First-principles data

compound; space group; functional; imaginary part of the dielectric constant due to interband transitions at 0.5 eV; imaginary part of the dielectric constant due to interband transitions at 0.75 eV; imaginary part of the dielectric constant due to interband transitions at 1 eV; imaginary part of the dielectric constant due to interband transitions at 1.25 eV; imaginary part of the dielectric constant due to interband transitions at 1.5 eV; imaginary part of the dielectric constant due to interband transitions at 2 eV
Nb4AuSnC2; P-6m2; DFT-r2SCAN; 62; 67; 48; 49; 35; 16